Calculated properties

Compound  Case  Functional  Remark  Energy (enthalpy) relative to AbC AcB stacking [meV per unit cell]  Interlayer spacing between the facing atomic planes [Å]  Electrostatic potential step (vacuum above minus below) [mV]
antiparallel bilayer of SnS2 with its upper layer shifted 5/12 of the cell's long diagonal from AbC CbA stacking  under a vertical pressure of 8 GPa, sites lettered from the bottom, anions in capitals, AbC AcB is at 1/3  r2SCAN+rVV10  not checked against measurements  45.51  2.471  57.5